Calculated properties

PBEsol predicts that tetragonal PbTe$_3$ in P4/nmm has an energy of formation of -0.13 eV/atom. PET-OMat-S (machine-learned potential) gives orthorhombic Ge$_2$NiRuTi$_2$ in Pmn2$_1$ an energy of formation of -0.61 eV/atom. HSE06 gives rhombohedral Co$_2$IrSc$_4$ in R-3m (remark: doubtful: it includes the strain energy of another functional's geometry) an energy of formation of -0.37 eV/atom. r2SCAN gives YbCdSn in P-62m (remark: doubtful) an energy of formation of -0.57 eV/atom.